Crystal, Symmetry, Case, Theory, Result, expt.
Be2CdZnSe4, Amm2, -, PBEsol, lowest optical-branch frequency at the BZ center (negative for an imaginary mode) 47.76 cm-1; average ε_∞ 6.851; long-wavelength index of refraction (isotropic average) 2.618, -
C5 Cr1 Si3 Ti1, "P3m1, trigonal", ε_biax = +1% in the (0001) plane, r2SCANh, maximum site-projected spin moment 2.075 Bohr magnetons; strain energy 3.183 meV atom⁻¹; ⟨σ_∥⟩ (tension positive) 4.554 GPa, -
Ag1 O2 Sr1, "P4/mmm, tetragonal", uniaxial strain ∥ [001]: +0.8%, r2SCAN, average transverse strain -0.058 %, -
anti-CdI2-type Ta2C, -, -, r2SCAN, ρλ figure of merit for c-axis transport 19.77 10⁻¹⁶ Ω m², -
S2 Se2 Sn1 V1, "P-3m1, trigonal", -, r2SCAN+D3(BJ), formation energy from the elements -0.68 eV per atom, -
Al2 Bi1 In1 P2, "P3m1, trigonal", with the lattice vectors of InAl2P2Sb, r2SCAN, mean nearest-neighbor separation 2.472 angstrom; avg. NN distance at the Bi site (4 neighbors) 2.748 angstrom, -
MgSiO3 post-perovskite, "Cmcm, orthorhombic", shear strain of +1.12% between the [010] and [100] directions, HISS, calculated band gap 8.64 eV, "unstrained MgSiO3 (enstatite, Pbca): band gap 8.8 eV (300 K, normal-incidence specular reflectance)"
Ag1 Se2 Y1, "C2/m, monoclinic", -, WC, conduction-band effective mass 0.19 mₑ, -